Computed values

| crystal | symmetry | theory | magnetic moment [μ_B/atom] |
|---|---|---|---|
| tetragonal Ce1 O4 Ti1 | P4/nbm | r2SCAN+rVV10 | 0.00 |
| orthorhombic Li4 Mg1 N4 W1 | Pmmn | DFT-r2SCAN | 0.00 |
| orthorhombic Al1 I1 O1 | Pmmn | rev-vdW-DF2 | 0.00 |
| tetragonal Cu2 Yb1 Zr3 | P4/mmm | DFT-PBE | 0.00 |
| BiThTe | I4/mmm | r2SCAN+rVV10 | 0.00 |
| In4S3 | Pnnm | DFT-r2SCAN | 0.00 |
| orthorhombic Al1 Cu2 Ru1 Si1 | Cmcm | DFT-r2SCAN | 0.00 |
| orthorhombic Cs4 Ga1 Na1 O4 | I222 | DFT-r2SCAN | 0.00 |
| monoclinic F15 O1 Sn6 Ta1 | Cc | r2SCAN+rVV10 | 0.00 |
| rhombohedral As1 I2 Pd2 | R3m | r2SCAN+rVV10 | 0.00 |
| monoclinic O4 Sn1 Zr1 | P2/c | r2SCAN+rVV10 | 0.00 |
| tetragonal Se5 Y4 | I4/m | DFT-r2SCAN | 0.00 |